LDA predicts that Si3Ge2Sn (space group I-4m2) (-2.4% uniaxial strain along [001]) has a calculated E_gap of 0.00 eV. Measurements on unstrained Nb (Im-3m) find a band gap of 0 eV (a metal, no gap). BLYP gives Nb (space group Im-3m) (+0.75% uniaxial strain along [001]) a calculated E_gap of 0.00 eV. TPSS predicts that Li2CdSnSe2Te2 (space group C2) has a calculated E_gap of 1.11 eV. PBE0 gives monoclinic Ag2CdGeSe2Te2 (space group C2, no. 5) a calculated E_gap of 1.34 eV. HSE06 gives orthorhombic P5Ta3 (space group Cmcm, no. 63) (biaxial ε_∥ = -1.5%, (010) plane) a calculated E_gap of 0.00 eV. AK13 gives KInGe2O6 (space group C2/c) a calculated E_gap of 3.87 eV. r2SCAN gives monoclinic BInSb6Y4 (space group Cm, no. 8) a calculated E_gap of 0.00 eV. HISS gives rhombohedral InLuSe2 (space group R3m, no. 160) (+1% (0001) biaxial strain, out-of-plane dimension fixed) a calculated E_gap of 1.29 eV.